Mg$_3$Zn$_{16}$AlO(OH)$_{20}$F$_{19}$ [P1]; HSE06 hybrid DFT; computed bandgap 5.0 eV
Zn15Ti16GeO48 [R3]; r2SCAN meta-GGA; calculated density 5.17 g cm⁻³; E$_{compound}$ − E$_{competing}$ phases 33 meV per atom; E$_{coh}$ 5.59 eV/atom
Cu$_2$Ge$_2$Se$_3$ [I2$_1$3]; r²SCAN+rVV10; formation energy from the elements -0.1 eV/atom
BaHf$_2$S$_4$ [P2$_1$/m], (201)-oriented surface; r2SCAN meta-GGA; work function φ 2.7 eV
GdLuAcO$_3$N [Pnma]; r2SCAN meta-GGA; net magnetic moment μ 0.0 Bohr magnetons per atom
Nb$_{11}$Pd$_9$Te$_4$ [C2/m]; r2SCAN meta-GGA; cell volume per atom 20 Å³ per atom
BaCu6HgIn6O14 [R-3]; HSE06 hybrid DFT; net magnetic moment μ 0.0 Bohr magnetons per atom
CuMnS$_2$ [C2/m], (110)-oriented surface, another cut; r2SCAN meta-GGA; surface energy per unit area 0.5 J/m²